Calculated properties

When WSSe (space group P3m1) is calculated with GGA-PBE, the m_e* is 0.69 m₀.